With TASK on r2SCAN geometries, we obtain for the inversion domain boundary of the type IDB* on (11-20) in GaP (P63mc) (repeated every 29 Å) (remark: not checked against measurements; a shift away from the gap comes only from the repetition) a calculated band gap reduction of 0.019 eV, a ΔE$_{VBM}$ (E$_{VBM}$ minus that of the perfect crystal) of -0.013 eV and a conduction band offset relative to the perfect crystal (positive upward) of -0.031 eV. Calculations on the (111) nanotwin three interplanar spacings thick in SiC (F-43m) (for the pair of interfaces, repeat distance 53 Å) with TASK on r2SCAN geometries (remark: not checked against measurements; a shift away from the gap comes only from the repetition; not converged with the faults' spacing) yield a calculated band gap reduction of 0.022 eV, a ΔE$_{VBM}$ (E$_{VBM}$ minus that of the perfect crystal) of 0.060 eV and a conduction band offset relative to the perfect crystal (positive upward) of 0.038 eV.